Relaxed structures from a DFT study of As on Si's site next to a vacancy of Si in SiC (P63mc)

They can include metastable forms and reference structures, such as a clean host or a free molecule. Learned potentials proposed many of the starting structures, and made any amorphous part.

A periodic cell (AsC80Si78, charge -1, net moment 2 μB), relaxed in HSE06:
159
Lattice="-6.1558 10.6622 0 7.6948 -2.6655 -10.0772 -12.3116 -5.3311 0" pbc="T T T"
Si -4.623 -7.99 -10.068
Si -6.155 -5.333 -10.07
Si -0.017 -5.338 -10.066
Si -1.536 -2.664 -10.076
Si 1.548 -2.644 -10.069
Si 0.005 -0.003 -10.074
Si 3.08 0 -10.071
Si -4.628 2.649 -10.065
Si -1.524 2.653 -10.066
Si 0.013 5.33 -10.059
Si 4.614 -2.638 -10.01
As -3.078 5.333 -9.994
C -6.148 -5.302 -8.184
C -3.077 -5.332 -8.19
C -7.695 -2.663 -8.19
C -4.614 -2.657 -8.191
C -1.546 -2.671 -8.188
C 1.391 -2.572 -8.246
C 4.701 -2.588 -8.207
C -9.236 0 -8.189
C -6.161 -0.011 -8.19
C -3.073 -0.002 -8.19
C 0.004 0.007 -8.188
C 3.083 0.012 -8.188
C -4.636 2.639 -8.185
C -10.762 2.662 -8.184
C -7.692 2.66 -8.189
C -1.524 2.655 -8.185
C 1.541 2.67 -8.189
C -3.094 5.215 -8.168
C -6.158 5.321 -8.189
C -0.007 5.336 -8.186
Si -4.625 -6.221 -7.565
Si -3.081 -3.554 -7.562
Si 0.012 -3.567 -7.554
Si -6.151 -3.546 -7.562
Si -7.699 -0.892 -7.561
Si -4.613 -0.886 -7.562
Si -1.53 -0.891 -7.562
Si 1.56 -0.886 -7.554
Si 4.618 -0.911 -7.567
Si -9.237 1.779 -7.562
Si -6.159 1.764 -7.561
Si -3.075 1.78 -7.564
Si 0.002 1.776 -7.561
Si 3.08 1.777 -7.561
Si -7.694 4.438 -7.562
Si -4.603 4.439 -7.562
Si 1.528 4.45 -7.561
Si -1.564 4.458 -7.562
Si -0.048 7.132 -7.567
C -7.689 -6.206 -5.664
C -9.233 -3.551 -5.664
C -3.079 -3.554 -5.664
C -6.153 -3.547 -5.663
C -10.775 -0.887 -5.665
C -7.695 -0.888 -5.665
C -4.614 -0.887 -5.664
C -1.536 -0.889 -5.665
C 1.541 -0.88 -5.662
C -12.306 1.78 -5.665
C -9.231 1.777 -5.665
C -6.156 1.772 -5.664
C -3.076 1.776 -5.666
C 0.002 1.778 -5.664
C -10.771 4.444 -5.666
C -7.693 4.441 -5.667
C -4.62 4.433 -5.665
C -1.538 4.439 -5.666
C -6.159 7.105 -5.662
C -3.077 7.116 -5.47
Si -3.078 5.327 -5.063
Si -4.621 8.005 -5.051
Si -1.532 8.007 -5.063
Si -9.228 -5.332 -5.044
Si -6.158 -5.33 -5.049
Si -7.695 -2.665 -5.044
Si -4.615 -2.663 -5.043
Si -1.537 -2.666 -5.043
Si -9.237 0.001 -5.046
Si -6.155 -0.001 -5.043
Si -3.073 0.002 -5.043
Si 0.005 0.002 -5.043
Si -10.775 2.664 -5.048
Si -7.693 2.665 -5.045
Si -4.616 2.665 -5.043
Si -1.537 2.67 -5.045
Si 1.539 2.668 -5.043
Si -9.232 5.328 -5.048
Si -6.15 5.329 -5.044
Si -0.006 5.338 -5.049
C -9.232 -5.329 -3.151
C -10.773 -2.665 -3.152
C -7.695 -2.666 -3.152
C -12.312 0.001 -3.155
C -9.235 -0.001 -3.156
C -6.154 -0.001 -3.152
C -3.075 0.001 -3.153
C 0.001 0.001 -3.154
C -10.768 2.667 -3.154
C -7.691 2.666 -3.156
C -4.616 2.662 -3.152
C -1.538 2.666 -3.155
C -12.31 5.331 -3.157
C -9.228 5.329 -3.158
C -6.155 5.331 -3.152
C -4.614 -2.666 -3.145
C -13.841 2.672 -3.147
C -3.079 5.322 -3.149
C -7.696 7.999 -3.15
C -4.626 8.003 -3.143
Si -10.772 -4.443 -2.52
Si -7.693 -4.445 -2.522
Si -12.313 -1.775 -2.522
Si -9.236 -1.776 -2.523
Si -6.157 -1.777 -2.534
Si -3.075 -1.772 -2.525
Si -13.853 0.891 -2.529
Si -10.774 0.889 -2.524
Si -7.697 0.89 -2.528
Si -4.612 0.89 -2.515
Si -1.534 0.893 -2.519
Si -15.387 3.552 -2.526
Si -12.308 3.553 -2.521
Si -9.231 3.552 -2.524
Si -6.152 3.554 -2.521
Si -3.076 3.552 -2.518
Si -10.77 6.209 -2.541
Si -7.692 6.22 -2.521
Si -4.613 6.221 -2.525
Si -6.157 8.89 -2.515
C -10.771 6.186 -0.653
C -10.772 -4.443 -0.626
C -12.31 -1.775 -0.628
C -9.234 -1.776 -0.628
C -6.176 -1.767 -0.63
C -13.851 0.887 -0.629
C -10.771 0.888 -0.628
C -7.699 0.89 -0.642
C -4.614 0.891 -0.628
C -1.535 0.892 -0.639
C -12.308 3.55 -0.625
C -15.389 3.554 -0.626
C -9.231 3.551 -0.629
C -6.154 3.555 -0.626
C -3.077 3.552 -0.623
C -13.848 6.218 -0.625
C -7.694 6.222 -0.625
C -4.617 6.221 -0.627
C -9.216 8.902 -0.621
C -6.159 8.89 -0.622
Si -10.775 -2.666 -0.001
Si -12.312 0.001 -0.003
Si -13.852 2.661 -0.003
Si -10.769 2.663 0
Si -15.392 5.329 0
Si -6.153 5.331 0.001
Si -3.078 5.329 -0.002
Si -4.618 7.998 -0.001

A periodic cell (AsC80Si78, charge -2, net moment 1 μB), relaxed in HSE06:
159
Lattice="-6.1558 10.6622 0 7.6948 -2.6655 -10.0772 -12.3116 -5.3311 0" pbc="T T T"
Si 4.618 -2.638 -10.075
Si -6.169 0.02 -10.069
Si -3.072 0.027 -10.065
C -6.155 -5.328 -8.194
C -3.076 -5.33 -8.191
C -7.695 -2.666 -8.19
C -4.614 -2.66 -8.19
C -1.536 -2.662 -8.186
C 1.538 -2.67 -8.192
C 4.614 -2.664 -8.188
C -9.236 0 -8.192
C -6.16 0.002 -8.186
C -3.072 0.004 -8.181
C 0.001 0 -8.19
C 3.078 -0.001 -8.191
C -10.779 2.663 -8.189
C -7.697 2.664 -8.194
C -1.534 2.664 -8.186
C 1.545 2.663 -8.186
C -6.155 5.326 -8.193
C -3.079 5.322 -8.16
C -0.001 5.329 -8.186
C -4.614 2.651 -8.03
Si -4.613 -6.219 -7.564
Si -3.076 -3.554 -7.562
Si -0.004 -3.572 -7.564
Si -6.152 -3.549 -7.561
Si -7.689 -0.881 -7.561
Si -4.617 -0.873 -7.564
Si -1.544 -0.885 -7.556
Si 1.535 -0.89 -7.561
Si 4.619 -0.885 -7.558
Si -9.222 1.783 -7.567
Si -6.119 1.802 -7.575
Si -3.116 1.801 -7.566
Si -0.004 1.78 -7.559
Si 3.081 1.777 -7.556
Si -7.686 4.431 -7.568
Si -4.639 4.374 -7.565
Si 1.543 4.441 -7.557
Si -3.082 7.112 -7.556
Si 0.001 7.107 -7.558
Si -1.53 4.422 -7.548
C -7.694 -6.218 -5.671
C -9.232 -3.558 -5.665
C -6.154 -3.553 -5.671
C -3.079 -3.555 -5.666
C -10.774 -0.89 -5.661
C -7.699 -0.89 -5.669
C -4.617 -0.882 -5.666
C -1.536 -0.892 -5.659
C 1.537 -0.892 -5.67
C -12.314 1.776 -5.665
C -9.238 1.775 -5.669
C 0.008 1.776 -5.66
C -10.773 4.443 -5.673
C -7.691 4.439 -5.667
C -1.54 4.442 -5.655
C -6.159 7.108 -5.665
C -3.079 7.108 -5.667
C -6.181 1.763 -5.648
C -3.049 1.764 -5.642
C -4.616 4.468 -5.647
Si -4.617 2.661 -5.086
Si -6.155 -5.328 -5.032
Si -10.768 -2.669 -5.034
Si -7.693 -2.664 -5.041
Si -4.618 -2.659 -5.044
Si -1.54 -2.669 -5.041
Si -12.312 0.001 -5.035
Si -9.232 0.002 -5.039
Si -6.163 0.006 -5.041
Si -3.073 0.005 -5.037
Si 0 -0.002 -5.038
Si 3.077 -0.005 -5.038
Si -10.769 2.667 -5.045
Si -7.694 2.659 -5.039
Si -1.537 2.656 -5.032
Si -9.229 5.324 -5.044
Si -6.153 5.33 -5.036
Si -3.086 5.331 -5.034
Si -4.622 7.994 -5.041
Si -1.542 7.999 -5.043
C -9.24 -5.342 -3.17
C -7.692 -2.662 -3.171
C -4.622 -2.661 -3.163
C -9.234 0.001 -3.15
C -13.857 2.667 -3.166
C -10.77 2.669 -3.166
C -4.615 2.666 -3.164
C -12.315 5.339 -3.16
C -9.231 5.323 -3.168
C -4.621 7.993 -3.152
C -10.767 -2.667 -3.146
C -12.308 0.005 -3.146
C -6.157 -0.001 -3.147
C -3.077 -0.003 -3.145
C -0.001 0 -3.149
C -7.698 2.667 -3.146
C -1.531 2.67 -3.142
C -6.16 5.332 -3.145
C -3.073 5.334 -3.145
C -7.699 7.992 -3.148
Si -10.761 -4.449 -2.505
Si -7.707 -4.441 -2.474
Si -12.304 -1.773 -2.513
Si -9.222 -1.782 -2.508
Si -6.164 -1.785 -2.545
Si -3.084 -1.781 -2.529
Si -13.848 0.898 -2.513
Si -10.769 0.901 -2.515
Si -7.696 0.89 -2.522
Si -4.619 0.892 -2.527
Si -1.539 0.89 -2.519
Si -15.389 3.56 -2.521
Si -12.314 3.571 -2.531
Si -9.238 3.559 -2.522
Si -6.153 3.552 -2.526
Si -3.08 3.553 -2.525
Si -10.771 6.214 -2.503
Si -7.705 6.211 -2.507
Si -4.618 6.217 -2.518
Si -6.159 8.884 -2.52
C -12.316 3.359 -0.702
C -14.004 6.291 -0.701
C -10.611 6.259 -0.713
C -10.81 -4.451 -0.617
C -12.307 -1.767 -0.621
C -6.18 -1.772 -0.639
C -9.237 -1.746 -0.618
C -13.857 0.885 -0.62
C -10.763 0.9 -0.621
C -7.693 0.891 -0.625
C -4.622 0.89 -0.626
C -1.547 0.9 -0.624
C -15.402 3.556 -0.63
C -9.224 3.559 -0.627
C -6.149 3.553 -0.626
C -3.08 3.552 -0.626
C -7.657 6.209 -0.613
C -4.605 6.219 -0.624
C -9.209 8.924 -0.622
C -6.162 8.886 -0.625
Si -13.845 -2.656 -0.005
Si -10.764 -2.669 -0.008
Si -7.72 -2.734 -0.017
Si -15.385 0 -0.002
Si -12.306 0.015 -0.003
Si -9.237 0.006 0.001
Si -6.161 0.005 -0.002
Si -0.01 0.004 -0.001
Si -16.924 2.671 -0.005
Si -7.695 2.672 -0.005
Si -4.617 2.667 -0.004
Si -9.241 5.343 -0.007
Si -6.138 5.331 0
Si -15.357 5.357 -0.021
As -10.781 7.927 -0.018
Si -7.681 7.982 0

A periodic cell (AsC80Si78, charge -3), relaxed in HSE06:
159
Lattice="-6.1558 10.6622 0 7.6948 -2.6655 -10.0772 -12.3116 -5.3311 0" pbc="T T T"
Si -1.544 -2.665 -10.076
Si 4.621 -2.636 -10.075
C -6.155 -5.329 -8.194
C -3.075 -5.332 -8.191
C -7.697 -2.67 -8.188
C -4.613 -2.661 -8.19
C -1.534 -2.663 -8.183
C 1.538 -2.669 -8.191
C 4.615 -2.662 -8.188
C -9.234 -0.001 -8.193
C -6.157 0 -8.195
C -3.076 0.003 -8.19
C -0.001 0 -8.19
C 3.076 -0.002 -8.19
C -10.778 2.662 -8.189
C -7.695 2.663 -8.195
C -1.536 2.664 -8.186
C 1.544 2.662 -8.185
C -6.155 5.33 -8.19
C -3.078 5.326 -8.158
C -0.001 5.329 -8.185
C -4.614 2.666 -8.003
Si -4.612 -6.219 -7.563
Si -3.076 -3.553 -7.564
Si -0.006 -3.57 -7.562
Si -6.15 -3.548 -7.562
Si -7.681 -0.879 -7.57
Si -4.616 -0.869 -7.571
Si -1.554 -0.881 -7.564
Si 1.533 -0.889 -7.561
Si 4.62 -0.883 -7.556
Si -9.218 1.782 -7.568
Si -6.115 1.798 -7.584
Si -3.121 1.798 -7.574
Si -0.007 1.78 -7.56
Si 3.081 1.777 -7.555
Si -7.683 4.43 -7.568
Si -4.639 4.381 -7.557
Si 1.545 4.442 -7.557
Si -3.081 7.114 -7.554
Si 0.002 7.107 -7.555
Si -1.531 4.422 -7.547
C -7.693 -6.218 -5.671
C -9.232 -3.558 -5.664
C -6.154 -3.554 -5.672
C -3.079 -3.555 -5.666
C -10.774 -0.89 -5.66
C -7.699 -0.891 -5.672
C -4.616 -0.882 -5.666
C -1.537 -0.892 -5.661
C 1.537 -0.892 -5.669
C -12.314 1.777 -5.664
C -9.238 1.774 -5.672
C 0.008 1.776 -5.66
C -10.773 4.443 -5.674
C -7.69 4.439 -5.666
C -1.54 4.443 -5.654
C -6.159 7.11 -5.662
C -3.078 7.11 -5.668
C -6.183 1.762 -5.65
C -3.047 1.763 -5.643
C -4.616 4.477 -5.639
Si -4.617 2.663 -5.097
Si -6.154 -5.33 -5.021
Si -10.767 -2.668 -5.032
Si -7.691 -2.664 -5.041
Si -4.62 -2.659 -5.044
Si -1.541 -2.668 -5.04
Si -12.312 0.004 -5.029
Si -9.231 0.002 -5.038
Si -6.163 0.006 -5.042
Si -3.074 0.005 -5.038
Si -0.001 -0.002 -5.038
Si 3.079 -0.006 -5.034
Si -13.853 2.67 -5.033
Si -10.768 2.668 -5.037
Si -7.694 2.657 -5.038
Si -1.538 2.657 -5.031
Si -9.23 5.324 -5.042
Si -6.154 5.332 -5.031
Si -3.085 5.335 -5.027
Si -4.621 7.994 -5.038
C -9.238 -5.342 -3.169
C -7.691 -2.662 -3.172
C -4.623 -2.661 -3.162
C -13.86 2.668 -3.169
C -10.764 2.67 -3.17
C -4.615 2.666 -3.167
C -12.315 5.33 -3.162
C -9.233 5.323 -3.167
C -4.622 7.993 -3.151
C -10.766 -2.667 -3.144
C -12.307 0.007 -3.143
C -9.234 0 -3.15
C -6.157 -0.001 -3.148
C -3.077 -0.003 -3.144
C 0 0 -3.149
C -7.697 2.667 -3.146
C -1.53 2.671 -3.141
C -6.162 5.332 -3.142
C -3.07 5.334 -3.141
C -7.7 7.992 -3.146
Si -10.756 -4.45 -2.503
Si -7.696 -4.446 -2.469
Si -12.302 -1.77 -2.51
Si -9.219 -1.783 -2.505
Si -6.164 -1.785 -2.545
Si -3.086 -1.782 -2.527
Si -13.845 0.907 -2.498
Si -10.769 0.909 -2.502
Si -7.697 0.89 -2.521
Si -4.619 0.893 -2.529
Si -1.538 0.89 -2.519
Si -15.381 3.557 -2.518
Si -12.313 3.553 -2.467
Si -9.243 3.557 -2.519
Si -6.154 3.55 -2.526
Si -3.081 3.554 -2.524
Si -10.783 6.209 -2.501
Si -7.71 6.21 -2.504
Si -4.617 6.216 -2.516
Si -6.158 8.882 -2.519
C -12.315 3.368 -0.703
C -14.013 6.307 -0.704
C -10.604 6.275 -0.715
C -10.807 -4.455 -0.615
C -12.306 -1.771 -0.619
C -6.179 -1.769 -0.638
C -9.232 -1.748 -0.614
C -13.872 0.863 -0.612
C -10.745 0.881 -0.613
C -7.691 0.889 -0.624
C -4.622 0.888 -0.626
C -1.545 0.899 -0.624
C -15.394 3.55 -0.631
C -3.086 3.541 -0.626
C -9.232 3.554 -0.629
C -6.152 3.551 -0.625
C -7.661 6.207 -0.611
C -4.607 6.215 -0.622
C -9.206 8.93 -0.62
C -6.16 8.883 -0.624
Si -13.844 -2.656 -0.006
Si -10.76 -2.672 -0.009
Si -7.722 -2.734 -0.018
Si -12.304 0.02 -0.008
Si -6.162 0.005 -0.003
Si -0.008 0.002 -0.002
Si -16.913 2.67 -0.008
Si -13.806 2.693 -0.026
Si -10.823 2.697 -0.023
Si -7.706 2.672 -0.008
Si -4.621 2.663 -0.004
Si -15.344 5.35 -0.026
Si -9.252 5.335 -0.01
Si -6.14 5.33 -0.001
Si -3.073 5.322 -0.003
As -10.78 7.93 -0.018
Si -7.681 7.981 0.001

A periodic cell (AsC80Si78, charge -2, net moment 1 μB), relaxed in HSE06:
159
Lattice="-6.1558 10.6622 0 7.6948 -2.6655 -10.0772 -12.3116 -5.3311 0" pbc="T T T"
Si 0.023 -5.339 -10.061
Si -7.686 2.642 -10.067
C -6.154 -5.329 -8.193
C -3.073 -5.332 -8.19
C -7.698 -2.669 -8.187
C -4.614 -2.662 -8.189
C -1.534 -2.664 -8.185
C 1.539 -2.665 -8.19
C 4.617 -2.66 -8.187
C -9.235 -0.003 -8.19
C -6.158 0 -8.192
C -3.079 0.006 -8.192
C -0.002 0.002 -8.19
C 3.076 -0.001 -8.189
C -10.774 2.663 -8.189
C -7.696 2.66 -8.185
C -1.542 2.668 -8.188
C 1.541 2.663 -8.185
C -6.15 5.334 -8.18
C -3.076 5.333 -8.188
C 0 5.331 -8.186
C -4.628 2.675 -8.03
Si -4.613 -6.22 -7.567
Si -3.075 -3.551 -7.567
Si 0 -3.56 -7.556
Si -6.152 -3.548 -7.568
Si -7.683 -0.881 -7.567
Si -4.617 -0.869 -7.572
Si -1.554 -0.878 -7.566
Si 1.533 -0.89 -7.562
Si 4.617 -0.887 -7.562
Si -9.225 1.776 -7.561
Si -6.113 1.797 -7.575
Si -3.127 1.805 -7.584
Si -0.013 1.783 -7.563
Si 3.077 1.778 -7.558
Si -7.681 4.434 -7.566
Si -4.613 4.396 -7.568
Si -1.549 4.438 -7.562
Si 1.538 4.442 -7.559
Si -3.079 7.098 -7.563
Si -0.002 7.106 -7.559
C -7.695 -6.217 -5.67
C -9.234 -3.556 -5.663
C -6.154 -3.553 -5.672
C -3.078 -3.554 -5.667
C -10.774 -0.889 -5.661
C -7.698 -0.891 -5.668
C -4.617 -0.88 -5.667
C -1.539 -0.89 -5.663
C 1.536 -0.89 -5.667
C -12.314 1.778 -5.665
C -9.237 1.774 -5.668
C -3.055 1.768 -5.651
C 0.004 1.777 -5.662
C -10.772 4.442 -5.672
C -7.687 4.438 -5.666
C -1.54 4.444 -5.659
C -6.159 7.112 -5.659
C -3.08 7.112 -5.669
C -6.181 1.763 -5.648
C -4.615 4.474 -5.644
Si -6.155 -5.332 -5.054
Si -4.618 -2.653 -5.067
Si -4.618 2.667 -5.089
Si -9.225 5.324 -5.065
Si -7.694 -2.662 -5.047
Si -1.539 -2.663 -5.039
Si -9.233 0 -5.039
Si -6.162 0.006 -5.04
Si -3.074 0.01 -5.041
Si -0.003 0 -5.042
Si 3.074 -0.004 -5.045
Si -10.771 2.662 -5.04
Si -7.693 2.655 -5.038
Si -1.542 2.662 -5.038
Si 1.539 2.665 -5.038
Si -6.147 5.333 -5.036
Si -3.083 5.335 -5.033
Si -0.004 5.332 -5.035
Si -4.618 7.994 -5.04
Si -1.545 7.996 -5.041
C -9.24 -5.34 -3.167
C -7.691 -2.664 -3.165
C -4.623 -2.63 -3.177
C -0.001 -0.001 -3.151
C -13.865 2.665 -3.171
C -10.765 2.668 -3.169
C -4.616 2.666 -3.165
C -12.333 5.31 -3.168
C -9.208 5.309 -3.177
C -4.622 7.994 -3.15
C -10.769 -2.667 -3.147
C -12.309 0.006 -3.146
C -9.232 -0.001 -3.15
C -6.155 -0.001 -3.147
C -3.078 0.001 -3.147
C -7.694 2.667 -3.147
C -1.532 2.671 -3.145
C -6.159 5.331 -3.145
C -3.072 5.333 -3.144
C -7.702 7.994 -3.145
Si -10.769 -4.447 -2.514
Si -7.707 -4.446 -2.524
Si -12.307 -1.77 -2.513
Si -9.227 -1.778 -2.513
Si -6.171 -1.767 -2.512
Si -3.07 -1.763 -2.498
Si -13.849 0.898 -2.501
Si -10.771 0.9 -2.504
Si -7.694 0.889 -2.517
Si -4.617 0.896 -2.523
Si -1.538 0.894 -2.518
Si -15.386 3.549 -2.518
Si -12.321 3.515 -2.466
Si -9.238 3.533 -2.51
Si -6.151 3.55 -2.522
Si -3.081 3.554 -2.524
As -10.765 6.225 -2.461
Si -7.682 6.22 -2.496
Si -4.613 6.215 -2.516
Si -6.157 8.883 -2.515
C -12.323 3.382 -0.699
C -14.022 6.313 -0.698
C -10.625 6.316 -0.655
C -10.782 -4.452 -0.621
C -12.302 -1.774 -0.621
C -9.222 -1.776 -0.62
C -6.148 -1.773 -0.625
C -13.871 0.861 -0.613
C -10.746 0.875 -0.616
C -7.689 0.89 -0.623
C -4.617 0.89 -0.625
C -1.534 0.9 -0.624
C -15.393 3.541 -0.628
C -3.083 3.541 -0.625
C -9.235 3.555 -0.627
C -6.153 3.551 -0.624
C -7.667 6.21 -0.612
C -4.609 6.213 -0.622
C -9.222 8.922 -0.612
C -6.157 8.881 -0.622
Si -13.844 -2.658 -0.006
Si -10.761 -2.67 -0.004
Si -12.305 0.015 -0.008
Si -9.229 -0.002 0.001
Si -6.154 -0.002 -0.003
Si -3.071 0.015 0
Si -0.003 -0.003 -0.002
Si -13.81 2.68 -0.018
Si -10.82 2.696 -0.018
Si -7.705 2.671 -0.005
Si -4.62 2.662 -0.003
Si -9.258 5.34 -0.004
Si -6.145 5.33 0.001
Si -3.076 5.319 -0.002
Si -10.764 7.982 -0.002
Si -7.701 7.992 0
Si -4.61 7.992 -0.004
